Simulation summary

We ran DFT-PBE on hexagonal Cu1 Ge1 In2 O6 (space group P-6m2, #187) (remark: doubtful) and found that its formation energy from the elements is -1.27 eV atom⁻¹.
We ran DFT-PBE on orthorhombic intermetallic Ni3Sn (space group Pmmn, #59) (remark: doubtful) and found that its density of states within about 0.2 eV of the Fermi energy is 0.626 states/eV per atom.